{"formula": "IrPS", "sg": "Pca2₁", "xc": "GGA-PBE", "density [g/cm^3]": 9.19, "E_hull (compound itself excluded from the hull) [meV/atom]": -182, "E_coh per atom [eV per atom]": 5.39, "observed": "IrPS (pyrite type): density 9.4 g/cm³ (298 K, X-ray density)"}
{"formula": "Ba3Si4B4O17", "sg": "P1", "xc": "r2SCAN meta-GGA", "density [g/cm^3]": 4.08, "E_hull (compound itself excluded from the hull) [meV/atom]": 14, "E_coh per atom [eV per atom]": 6.51}
{"formula": "SrAg₆O₈", "sg": "Pm3̄", "xc": "r2SCAN meta-GGA", "density [g/cm^3]": 6.90, "E_hull (compound itself excluded from the hull) [meV/atom]": 75, "E_coh per atom [eV per atom]": 3.31, "Fermi-level density of states [per eV per atom]": 0.36}
{"formula": "Sr2MnTeO6", "sg": "Fm-3m", "xc": "r2SCAN+U", "density [g/cm^3]": 5.78, "E_hull (compound itself excluded from the hull) [meV/atom]": 15}
{"formula": "Ti3Ta2N6", "sg": "I-4m2", "xc": "GGA-PBEsol", "density [g/cm^3]": 9.09, "Fermi-level density of states [per eV per atom]": 0.23}
{"formula": "Li₂MgZrO₄", "sg": "I4̄m2", "xc": "r2SCAN+rVV10", "density [g/cm^3]": 4.09, "E_hull (compound itself excluded from the hull) [meV/atom]": 15, "E_coh per atom [eV per atom]": 5.79}
{"formula": "BaRhF₈", "sg": "P1̄", "xc": "r2SCAN meta-GGA", "density [g/cm^3]": 4.72, "E_hull (compound itself excluded from the hull) [meV/atom]": 27, "E_coh per atom [eV per atom]": 3.68, "Fermi-level density of states [per eV per atom]": 0.60}
{"formula": "EuRh₂Si₂", "sg": "I4/mmm", "xc": "r2SCAN meta-GGA", "density [g/cm^3]": 8.05, "E_hull (compound itself excluded from the hull) [meV/atom]": -108, "E_coh per atom [eV per atom]": 5.55, "Fermi-level density of states [per eV per atom]": 0.53}
{"formula": "ThMnNi₄", "sg": "F4̄3m", "xc": "r2SCAN meta-GGA", "density [g/cm^3]": 10.15, "E_hull (compound itself excluded from the hull) [meV/atom]": 34, "E_coh per atom [eV per atom]": 4.96, "Fermi-level density of states [per eV per atom]": 0.37}
{"formula": "Ba₃VO₅", "sg": "P4/mmm", "xc": "r2SCAN+U", "density [g/cm^3]": 6.05, "E_hull (compound itself excluded from the hull) [meV/atom]": 31}
{"formula": "LaIrGe₂", "sg": "Cmcm", "xc": "r2SCAN meta-GGA", "density [g/cm^3]": 9.48, "E_hull (compound itself excluded from the hull) [meV/atom]": -42, "E_coh per atom [eV per atom]": 5.60, "Fermi-level density of states [per eV per atom]": 0.45}
{"formula": "WMnB₂", "sg": "I4̄m2", "xc": "r2SCAN meta-GGA", "density [g/cm^3]": 11.48, "E_hull (compound itself excluded from the hull) [meV/atom]": 9, "E_coh per atom [eV per atom]": 6.32, "Fermi-level density of states [per eV per atom]": 0.34}